Simulation summary

tetragonal Mg30NiO32Zn in P4/mmm, tetragonal by r2SCAN+U => Zn 3d PDOS per atom integrated over occupied states 9.9, DOS-weighted average of E − E_VBM over occupied Zn 3d states -4.43 eV, Ni 3d PDOS per atom integrated over occupied states 8.2, DOS-weighted average of E − E_VBM over occupied Ni 3d states -2.49 eV, O 2p PDOS per atom integrated over occupied states 5.5, DOS-weighted average of E − E_VBM over occupied O 2p states -2.30 eV
Ru5RhGa6 in Immm by r2SCAN meta-GGA => Ru 4d PDOS per atom integrated over occupied states 7.5, EF-referenced center of mass of the occupied Ru 4d partial DOS -2.05 eV, Rh 4d PDOS per atom integrated over occupied states 8.4, EF-referenced center of mass of the occupied Rh 4d partial DOS -2.57 eV, Ga 4s PDOS per atom integrated over occupied states 0.9, EF-referenced center of mass of the occupied Ga 4s partial DOS -7.52 eV